When the reaction O-H* + AlMe3 → O-AlMe2* + CH4 (AlMe3 = trimethylaluminium) at a full inhibitor layer of acetic acid (bound by AcOH + OH* → C2H3O2* + H2O; 3.4 per nm²), less one molecule per cell, on amorphous SiO$_2$ film surface with an areal OH density of 4.1/nm² (1.45 nm² cell, gas at 10 Pa) is calculated with transition-state theory on HSE06-D3(BJ)//r2SCAN+rVV10 (remark: not checked against measurements; one patch of a glass that a learned potential made; the slab has a lower form; with estimated vibrations), the Arrhenius parameter E$_a$ for the rate constant from the adsorbed state at 250 °C is 0.59 eV, the log10 of the forward rate constant from the adsorbed state (s⁻¹) at 250 °C is 7.4, the log10 of the reverse rate constant in s⁻¹ at 250 °C is -5.1, the −k$_B$ d ln k$_{des}$/d(1/T) of the gaseous product at 250 °C is 0.03 eV, the base-10 logarithm of the product desorption rate constant in s⁻¹ at 250 °C is 12.6 and the log10 of the reactive sticking probability at 250 °C is -1.2.
When the band of the antisymmetric Si-N stretch of NH bonded to two Si (one mode per cell) on β-Si3N4(0001) with 6.0 OH and 6.0 NH per nm² (1.5 nm² cell) is calculated with r2SCAN+rVV10 (remark: such values missed their lab check in r2SCAN+rVV10; less sure, as it couples to atoms that were held), the harmonic vibrational wavenumber ν̃ is 903 cm^-1.
When the reaction Ru(tmm)(CO)3 → C7H5O3Ru* + H* (by C-H scission; Ru(tmm)(CO)3 = tricarbonyl(trimethylenemethane)ruthenium) at a full inhibitor layer of 3-hexyne (bound by hexyne → C6H9* + ½ H2; 3.3 per nm²) on bare Mo(110) surface (1.54 nm² cell, gas at 10 Pa) is calculated with transition-state theory on r2SCAN+rVV10 (remark: not checked against measurements; assumes that the H is carried off; with estimated vibrations), the common logarithm of the net per-site reaction rate in s⁻¹ at 150 °C, competition from other reactions ignored is -21.9, the common logarithm of the net per-site reaction rate in s⁻¹ at 250 °C, competition from other reactions ignored is -18.3 and the common logarithm of the net per-site reaction rate in s⁻¹ at 350 °C, competition from other reactions ignored is -15.8.
We ran DFT (r2SCAN) on the Br$_{O}$ defect in monoclinic HfO$_2$ (No. 14) (in its lowest form at each charge) (remark: not checked against measurements) and found that its relaxation volume in charge state 0 is 8.6 Å³.